- SrCaMgBi2 [Cmc21], at 300 K: r²SCAN+rVV10 lattice thermal conductivity along the a axis within a single 100 nm grain 1.5 W/(m K), b-axis κph within one 100 nm crystallite 0.91 W/(m K), single-grain lattice thermal conductivity κl (c axis, 100 nm grain) 0.80 W/(m K)
- Y2BeO4 [Pnma], at 300 K: r2SCAN lattice thermal conductivity along the a axis within a single 100 nm grain 2.2 W/(m K), b-axis κph within one 100 nm crystallite 4.2 W/(m K), single-grain lattice thermal conductivity κl (c axis, 100 nm grain) 2.6 W/(m K)
- BeCa₂O₇Si₂ [P4̄2₁m, #113], at a temperature of 600 K: r2SCAN lattice thermal conductivity along the a axis within a single 100 nm grain 2.4 W/(m K), b-axis κph within one 100 nm crystallite 2.4 W/(m K), single-grain lattice thermal conductivity κl (c axis, 100 nm grain) 1.5 W/(m K)
- paracelsian (Al₂BaO₈Si₂), at a temperature of 600 K: r2SCAN lattice thermal conductivity along the a axis within a single 100 nm grain 2.0 W/(m K), b-axis κph within one 100 nm crystallite 1.8 W/(m K), single-grain lattice thermal conductivity κl (c axis, 100 nm grain) 1.7 W/(m K)
- Cs3NbSe4 [Pnma], at 300 K: r²SCAN+rVV10 lattice thermal conductivity along the a axis within a single 100 nm grain 0.21 W/(m K), b-axis κph within one 100 nm crystallite 0.26 W/(m K), single-grain lattice thermal conductivity κl (c axis, 100 nm grain) 0.21 W/(m K)
- 1T-Cl₂V, at a temperature of 300 K: r²SCAN+U+rVV10 lattice thermal conductivity along the a axis within a single 100 nm grain 14 W/(m K), b-axis κph within one 100 nm crystallite 14 W/(m K), single-grain lattice thermal conductivity κl (c axis, 100 nm grain) 1.1 W/(m K)
- In₂S₄Te [I4/m, #87], at a temperature of 600 K: r²SCAN+rVV10 lattice thermal conductivity along the a axis within a single 100 nm grain 1.4 W/(m K), b-axis κph within one 100 nm crystallite 1.4 W/(m K), single-grain lattice thermal conductivity κl (c axis, 100 nm grain) 1.5 W/(m K)
- Mn2CrSe3S [Cm], at 300 K: r2SCAN (remark: metallic, and in good metals electrons carry most of the heat; the lattice part leaves out scattering by electrons, so may be too high) lattice thermal conductivity along the a axis within a single 100 nm grain 1.2 W/(m K), b-axis κph within one 100 nm crystallite 2.1 W/(m K), single-grain lattice thermal conductivity κl (c axis, 100 nm grain) 1.4 W/(m K)
- AgIn₅S₈ [P4̄2m, #111], at a temperature of 300 K: r²SCAN+rVV10 lattice thermal conductivity along the a axis within a single 100 nm grain 2.1 W/(m K), b-axis κph within one 100 nm crystallite 2.1 W/(m K), single-grain lattice thermal conductivity κl (c axis, 100 nm grain) 0.51 W/(m K)
- Na₈O₆U [R3̄, #148], at a temperature of 600 K: r²SCAN+rVV10 lattice thermal conductivity along the a axis within a single 100 nm grain 2.2 W/(m K), b-axis κph within one 100 nm crystallite 2.2 W/(m K), single-grain lattice thermal conductivity κl (c axis, 100 nm grain) 0.66 W/(m K)
- kesterite-type Cu₂GeSe₄Zn, at a temperature of 300 K: r2SCAN lattice thermal conductivity along the a axis within a single 100 nm grain 2.8 W/(m K), b-axis κph within one 100 nm crystallite 2.8 W/(m K), single-grain lattice thermal conductivity κl (c axis, 100 nm grain) 2.6 W/(m K)
- scheelite-type EuO₄V, at a temperature of 300 K: r2SCAN lattice thermal conductivity along the a axis within a single 100 nm grain 4.6 W/(m K), b-axis κph within one 100 nm crystallite 4.6 W/(m K), single-grain lattice thermal conductivity κl (c axis, 100 nm grain) 3.7 W/(m K)